LaYAg2As4 (space group P4mm) by DFT (r2SCAN) → absorptive part of the interband relative permittivity at 3 eV 12, absorptive part of the interband relative permittivity at 5 eV 8.5
Y2Pt3AgAl4 (space group P-4m2) by DFT (r2SCAN) → absorptive part of the interband relative permittivity at 3 eV 5.4, absorptive part of the interband relative permittivity at 5 eV 7.7
YAgGa6 (space group P4/mmm) by DFT (r2SCAN) → absorptive part of the interband relative permittivity at 3 eV 21, absorptive part of the interband relative permittivity at 5 eV 5.3
FePd4Cu3 (space group P4/mmm) by DFT (r2SCAN) → absorptive part of the interband relative permittivity at 0.5 eV 27, absorptive part of the interband relative permittivity at 0.75 eV 40, absorptive part of the interband relative permittivity at 1 eV 47, absorptive part of the interband relative permittivity at 1.25 eV 50, absorptive part of the interband relative permittivity at 1.5 eV 43, absorptive part of the interband relative permittivity at 2 eV 23
PdCu5Al6 (space group Cmmm) by DFT (r2SCAN) → absorptive part of the interband relative permittivity at 0.5 eV 75, absorptive part of the interband relative permittivity at 0.75 eV 39, absorptive part of the interband relative permittivity at 1 eV 38, absorptive part of the interband relative permittivity at 1.25 eV 41, absorptive part of the interband relative permittivity at 1.5 eV 42, absorptive part of the interband relative permittivity at 2 eV 32
LaMg3Ga2 (space group C2/m) by DFT (r2SCAN) → absorptive part of the interband relative permittivity at 3 eV 14, absorptive part of the interband relative permittivity at 5 eV 4.6
MgPd5Au6 (space group Cmmm) by DFT (r2SCAN) → absorptive part of the interband relative permittivity at 0.5 eV 68, absorptive part of the interband relative permittivity at 0.75 eV 26, absorptive part of the interband relative permittivity at 1 eV 22, absorptive part of the interband relative permittivity at 1.25 eV 22, absorptive part of the interband relative permittivity at 1.5 eV 21, absorptive part of the interband relative permittivity at 2 eV 14
La6P2Te3S (space group C2/m) by r²SCAN+rVV10 → absorptive part of the interband relative permittivity at 3 eV 5.2, absorptive part of the interband relative permittivity at 5 eV 8.3
SrInAl (space group Pnma) by DFT (r2SCAN) → absorptive part of the interband relative permittivity at 0.5 eV 22, absorptive part of the interband relative permittivity at 0.75 eV 23, absorptive part of the interband relative permittivity at 1 eV 28, absorptive part of the interband relative permittivity at 1.25 eV 27, absorptive part of the interband relative permittivity at 1.5 eV 26, absorptive part of the interband relative permittivity at 2 eV 31
Sr2AgZn4Si3 (space group P-4m2) by DFT (r2SCAN) → absorptive part of the interband relative permittivity at 0.5 eV 22, absorptive part of the interband relative permittivity at 0.75 eV 13, absorptive part of the interband relative permittivity at 1 eV 16, absorptive part of the interband relative permittivity at 1.25 eV 16, absorptive part of the interband relative permittivity at 1.5 eV 14, absorptive part of the interband relative permittivity at 2 eV 16
Zr5Pt (space group P4/mmm) by DFT (r2SCAN) → absorptive part of the interband relative permittivity at 3 eV 14, absorptive part of the interband relative permittivity at 5 eV 11
HfNb2C3 (space group Immm) by DFT (r2SCAN) → absorptive part of the interband relative permittivity at 3 eV 7.8, absorptive part of the interband relative permittivity at 5 eV 12
La2PtO4 (space group I4/mmm) by DFT (r2SCAN) → absorptive part of the interband relative permittivity at 3 eV 1.4, absorptive part of the interband relative permittivity at 5 eV 4.2
Sr2AuIn5 (space group Cmcm) by DFT (r2SCAN) → absorptive part of the interband relative permittivity at 3 eV 13, absorptive part of the interband relative permittivity at 5 eV 3.4
lanthanum tungsten nitride (space group Amm2) by DFT (r2SCAN) → absorptive part of the interband relative permittivity at 3 eV 6.7, absorptive part of the interband relative permittivity at 5 eV 8.4
Sr6Si2ON (space group Fm-3m) by r²SCAN+rVV10 → absorptive part of the interband relative permittivity at 0.5 eV 7.0, absorptive part of the interband relative permittivity at 0.75 eV 3.8, absorptive part of the interband relative permittivity at 1 eV 3.1, absorptive part of the interband relative permittivity at 1.25 eV 1.4, absorptive part of the interband relative permittivity at 1.5 eV 1.3, absorptive part of the interband relative permittivity at 2 eV 2.1
Mg5Ni (space group C2/m) by DFT (r2SCAN) → absorptive part of the interband relative permittivity at 0.5 eV 66, absorptive part of the interband relative permittivity at 0.75 eV 45, absorptive part of the interband relative permittivity at 1 eV 46, absorptive part of the interband relative permittivity at 1.25 eV 45, absorptive part of the interband relative permittivity at 1.5 eV 36, absorptive part of the interband relative permittivity at 2 eV 28
YScIn2Te4 (space group P2/m) by r²SCAN+rVV10 → absorptive part of the interband relative permittivity at 3 eV 15, absorptive part of the interband relative permittivity at 5 eV 9.0
Mg2Ag3Ga (space group Cmmm) by DFT (r2SCAN) → absorptive part of the interband relative permittivity at 3 eV 9.9, absorptive part of the interband relative permittivity at 5 eV 2.1
Y3Cu7Zn2 (space group R-3m) by DFT (r2SCAN) → absorptive part of the interband relative permittivity at 3 eV 6.7, absorptive part of the interband relative permittivity at 5 eV 7.5
Dy4BIBr4 (space group C2/m) by r²SCAN+rVV10 → absorptive part of the interband relative permittivity at 3 eV 3.8, absorptive part of the interband relative permittivity at 5 eV 3.6
LaSe2S (space group Cmcm) by r²SCAN+rVV10 → absorptive part of the interband relative permittivity at 3 eV 1.9, absorptive part of the interband relative permittivity at 5 eV 6.2
YAl (space group Pm-3m) by DFT (r2SCAN) → absorptive part of the interband relative permittivity at 0.5 eV 2.0, absorptive part of the interband relative permittivity at 0.75 eV 8.2, absorptive part of the interband relative permittivity at 1 eV 13, absorptive part of the interband relative permittivity at 1.25 eV 27, absorptive part of the interband relative permittivity at 1.5 eV 45, absorptive part of the interband relative permittivity at 2 eV 31
LaCoZn2Ga (space group P4/mmm) by DFT (r2SCAN) → absorptive part of the interband relative permittivity at 0.5 eV 20, absorptive part of the interband relative permittivity at 0.75 eV 15, absorptive part of the interband relative permittivity at 1 eV 13, absorptive part of the interband relative permittivity at 1.25 eV 16, absorptive part of the interband relative permittivity at 1.5 eV 22, absorptive part of the interband relative permittivity at 2 eV 21
BaAg3As2 (space group C2/m) by DFT (r2SCAN) → absorptive part of the interband relative permittivity at 0.5 eV 12, absorptive part of the interband relative permittivity at 0.75 eV 7.6, absorptive part of the interband relative permittivity at 1 eV 8.4, absorptive part of the interband relative permittivity at 1.25 eV 11, absorptive part of the interband relative permittivity at 1.5 eV 12, absorptive part of the interband relative permittivity at 2 eV 12
YScTa2Ge2 (space group P4mm) by DFT (r2SCAN) → absorptive part of the interband relative permittivity at 3 eV 16, absorptive part of the interband relative permittivity at 5 eV 7.7
Zr6Os7Al16 (space group Fm-3m) by DFT (r2SCAN) → absorptive part of the interband relative permittivity at 0.5 eV 95, absorptive part of the interband relative permittivity at 0.75 eV 78, absorptive part of the interband relative permittivity at 1 eV 43, absorptive part of the interband relative permittivity at 1.25 eV 28, absorptive part of the interband relative permittivity at 1.5 eV 19, absorptive part of the interband relative permittivity at 2 eV 19
PdPt6Sb (space group P4/mmm) by DFT (r2SCAN) → absorptive part of the interband relative permittivity at 0.5 eV 124, absorptive part of the interband relative permittivity at 0.75 eV 80, absorptive part of the interband relative permittivity at 1 eV 44, absorptive part of the interband relative permittivity at 1.25 eV 36, absorptive part of the interband relative permittivity at 1.5 eV 35, absorptive part of the interband relative permittivity at 2 eV 28
La2Pt6Sn (space group C2/m) by DFT (r2SCAN) → absorptive part of the interband relative permittivity at 3 eV 13, absorptive part of the interband relative permittivity at 5 eV 8.8
AgAu5Zn6 (space group Cmmm) by DFT (r2SCAN) → absorptive part of the interband relative permittivity at 3 eV 9.7, absorptive part of the interband relative permittivity at 5 eV 3.4
La4C2Se (space group R-3m) by r²SCAN+rVV10 → absorptive part of the interband relative permittivity at 0.5 eV 26, absorptive part of the interband relative permittivity at 0.75 eV 8.0, absorptive part of the interband relative permittivity at 1 eV 4.6, absorptive part of the interband relative permittivity at 1.25 eV 4.7, absorptive part of the interband relative permittivity at 1.5 eV 9.3, absorptive part of the interband relative permittivity at 2 eV 13
Y2Ni4SnGe3 (space group P-4m2) by DFT (r2SCAN) → absorptive part of the interband relative permittivity at 0.5 eV 45, absorptive part of the interband relative permittivity at 0.75 eV 33, absorptive part of the interband relative permittivity at 1 eV 23, absorptive part of the interband relative permittivity at 1.25 eV 18, absorptive part of the interband relative permittivity at 1.5 eV 16, absorptive part of the interband relative permittivity at 2 eV 13